At the r2SCAN+D4 level, Li3BiSe2Br2 (R-3m, #166) shows a net spin moment of 0.00 μB/atom.
At the r2SCAN+rVV10 level, KSrTaO4 (P4/nmm, #129) shows a formation energy of -3.06 eV/atom.
According to DFT (r2SCAN), BaAuSnBi (Cmcm, #63) has a net spin moment of 0.00 μB/atom.
At the r2SCAN+rVV10 level, In3SbTe2 (P-3m1, #164) shows a computed band gap of 0.00 eV.
According to a learned potential, harmonic, on a structure that the potential relaxed and DFT didn't, LiH3SO5 (R3, #146) has a wavenumber of the lowest-lying q = 0 optical phonon computed with an ML potential (negative for an unstable mode) of 16 cm^-1, a highest Γ-point phonon frequency without LO-TO splitting (machine-learning potential) of 3037 cm^-1, a phonon ω_min over cell-doubling q (ML potential, < 0 if imaginary) of -30 cm^-1, a MLIP minimum phonon frequency ω_min (negative if imaginary, otherwise 0) of -30 cm^-1 and a maximum phonon frequency (machine-learning potential) of 3079 cm^-1.
At the DFT (r2SCAN) level, HB4O5F3 (P2_1, #4) shows a net spin moment of 0.00 μB/atom.
According to optB86b-vdW, C3H3O3N3 (R32, #155) has a net spin moment of 0.00 μB/atom.
In the lab, AlF3 (R-3c) shows a band gap of 11.0 eV (approximate value). At the r2SCAN+rVV10 level, AlF3 (Fd-3m, #227) shows a computed smallest direct gap of 9.38 eV.
At the hybrid DFT (HSE06) level, Ba3Ga2N4 (Pnna) shows a computed smallest direct gap of 2.74 eV.
At the DFT (r2SCAN) level, TbScS2 (R-3m, #166) shows a formation energy of -2.19 eV/atom.
At the PBEsol, fully quasi-harmonic level, SrTa2S4 (Imm2, #44) shows a mean linear thermal expansion coefficient at 300 K (full QHA, PBEsol) of 7.4 ppm/°C.
According to r2SCAN+rVV10, RbAgCdAs4 (I-4m2) has a formation energy of -0.12 eV/atom.